First-principles data

Formula, Case, Theory, Remark, Result
(101) surface of α-cristobalite SiO₂ with 4.9 Q³ silanols/nm², "band of the scissor of CH2 bonded to C and Si (one mode per cell) at the reacting site after the step O-H* + Si(nPr)(OMe)3 → O-Si(nPr)(OMe)2* + MeOH, 1.6 nm² cell", rev-vdW-DF2, such values missed their lab check in r2SCAN+rVV10; the product may have lower forms, ν̃_harm 1391 cm-1
(2̄01) slab in vacuum with 4 cation layers cleaved from bulk θ-Al₂O₃ (space group C2/m), "indexed on a 11.8 × 2.9 × 5.6 Å cell, bare", LDA on r2SCAN+rVV10 geometries, not checked against measurements, "energy of the crystal that it was cut from relative to the bulk α (corundum, R-3c) phase 127.8 meV per cation"
gaseous OsMe3, name: trimethylosmium, ωB97M-V//ωB97X-D3(BJ), -, Os 5d component of the MO hosting the attached electron after geometry relaxation of the anion 73 %; Os 6s component of the MO hosting the attached electron after geometry relaxation of the anion 19 %; fraction of the relaxed anion's excess-electron orbital outside the occupied free-atom shells 4 %; r.m.s. radius of the attached electron's orbital in the geometry-optimised anion 1.6 Å
indium(III) phosphide, "Ru-on-In substitution, charge +1, no free-carrier scattering", PBEsol (partly with r2SCAN force constants) + T-matrix and Boltzmann transport, "the same calculation in r2SCAN missed its lab check on dopants that give free carriers; the defect's scattering is probably a little low; from a small supercell, whose images affect the defect strongly", defect concentration for a 10% reduction in lattice thermal conductivity at 300 K 7.5e+18 per cm³; defect concentration for a 50% reduction in lattice thermal conductivity at 300 K 1.3e+20 per cm³
Mo2 cluster adsorbed on monolayer MoS₂, "lowest form found, unreacted with the surface", PBEsol, the same calculation in r2SCAN+rVV10 missed its lab check; rests on an intact structure that is metastable against reacting with the surface, "energy gain per atom on clustering of isolated adatoms (positive if clustering is favourable) 1.14 eV; energy required to detach a single atom from the cluster onto the bare surface as an isolated adatom 2.27 eV; excess energy per atom relative to the bulk metal 4.00 eV; E_bind per atom, free-atom reference (positive = stable) 3.12 eV"
the reaction CH3N(C)CH2* → CH3NC* + CH2* on Cu(111), -, harmonic transition-state theory on RPBE//rev-vdW-DF2, "a stray imaginary mode, so a lower structure may lie near", "base-10 logarithm of the forward reaction rate constant in s⁻¹ at 200 °C -0.1; base-10 logarithm of the forward reaction rate constant in s⁻¹ at 300 °C 2.3; base-10 logarithm of the forward reaction rate constant in s⁻¹ at 400 °C 4.0; log10(k_rev/s⁻¹) at 300 °C, per site at unit coverages -0.3"
clean W(110), "bis(acetylacetonato)dicarbonylruthenium adsorbed, 1.48 nm² cell", r2SCAN+rVV10, crowded by its periodic images; the adsorbed molecule has a nearly broken bond, minimum C(molecule)–W(surface) distance 2.06 Å; minimum O(molecule)–W(surface) distance 2.05 Å; minimum H(molecule)–W(surface) distance 2.01 Å; largest Ru-O bond stretch on adsorption 78 %; Q_Bader(adsorbate) -3.84 e
"(La, F) co-doped anatase TiO₂ (1 La_Ti + 1 F_O in 8 f.u.)", "lowest arrangement found, stress-free, space group Cm, the ideal anatase cell's axes a ≤ b", r2SCAN+rVV10, "not checked against measurements; functionals give different space groups; the cell is polar, so this may be a frozen ferroelectric's response; includes local shifts around the defects", ionic polarization calculated from formal charges 7.1 μC cm⁻²